Calculated properties

Q: What does r2SCAN meta-GGA give for rhombohedral CdTiO<sub>3</sub> (#161)?
A: The ρ is 6.12 g cm⁻³, the signed distance to the hull of all other phases (positive above) is 30 meV per atom and the cohesive energy per atom is 5.37 eV/atom.
In experiments on CdTiO3 (orthorhombic, Pnma), the density is 6.5 g/cm³ (298 K).